Simulation summary

When Cs3LiPu2Cl9 [No. 164] is calculated with r2SCAN+U, the nearest neighbours (Li–Cl) is 2.60 Å, the nearest neighbours (Pu–Cl) is 2.73 Å and the nearest neighbours (Cs–Cl) is 3.78 Å.

When Ni9ZnSn2 [No. 123] is calculated with r2SCAN, the nearest neighbours (Ni–Ni) is 2.48 Å, the nearest neighbours (Ni–Zn) is 2.48 Å and the nearest neighbours (Ni–Sn) is 2.59 Å.

When Li3Er2ScSe6 [C2/m] is calculated with r2SCAN, the nearest neighbours (Sc–Se) is 2.73 Å, the nearest neighbours (Li–Se) is 2.77 Å and the nearest neighbours (Er–Se) is 2.81 Å.

We ran r2SCAN on Bi2Cu2O2TeS [No. 99] and found that its nearest neighbours (Bi–O) is 2.30 Å, its nearest neighbours (Cu–S) is 2.34 Å and its nearest neighbours (Cu–Te) is 2.71 Å.

We ran r2SCAN on Y10In3As3 [No. 189] and found that its nearest neighbours (Y–As) is 2.96 Å and its nearest neighbours (Y–In) is 3.02 Å.

When Sr2MnTaO6 [No. 139] is calculated with r2SCAN+U, the nearest neighbours (Mn–O) is 1.91 Å, the nearest neighbours (Ta–O) is 1.97 Å and the nearest neighbours (Sr–O) is 2.75 Å.

We ran r2SCAN on CaLa2YS4 [No. 10] and found that its nearest neighbours (Y–S) is 2.79 Å, its nearest neighbours (Ca–S) is 2.81 Å and its nearest neighbours (La–S) is 2.93 Å.

We ran r2SCAN on Cs3AuF7 [No. 127] and found that its nearest neighbours (Au–F) is 1.92 Å and its nearest neighbours (Cs–F) is 2.92 Å.

We ran r2SCAN on Sr4ScRh2O9 [No. 150] and found that its nearest neighbours (Rh–O) is 1.99 Å, its nearest neighbours (Sc–O) is 2.11 Å and its nearest neighbours (Sr–O) is 2.42 Å.

When lanthanum tungsten nitride (LaWN3) [No. 15] is calculated with r2SCAN, the nearest neighbours (W–N) is 1.79 Å and the nearest neighbours (La–N) is 2.43 Å.

When Tl3U2PuS6 [C2/m] is calculated with r2SCAN+rVV10, the nearest neighbours (U–S) is 2.79 Å, the nearest neighbours (Pu–S) is 2.81 Å and the nearest neighbours (Tl–S) is 3.22 Å.

When C17H9ClN2O2 [No. 2] is calculated with r2SCAN+rVV10, the nearest neighbours (C–H) is 1.08 Å, the nearest neighbours (C–O) is 1.21 Å, the nearest neighbours (C–N) is 1.32 Å, the nearest neighbours (C–C) is 1.37 Å and the nearest neighbours (C–Cl) is 1.74 Å.